[PBE] Al₄PBi₂Sb (#156): atomic volume = 29.0 Å3/atom